Task: estimate the r2SCAN with semicore states result for an O atom (bonded to 3 In and 1 Zn at 2.17 to 2.38 Å) in amorphous In-Ga-Zn oxide (In:Ga:Zn = 5:1:3) (defect-free, quenched sample 1) (remark: such values missed their lab check; a learned potential made the glass).
Answer: ¹⁷O QCC (C_Q) -2.52 MHz